Computed values

We ran r2SCAN+U on Hg2Co3O8 (P-1, No. 2) and found that its hole mass 15° off the (010) normal is 1.6 m0, its hole effective mass along a direction 23° from [1−1−1] is 2.7 m0 and its hole effective mass at 11 degrees from the crystallographic a direction is 16 m0.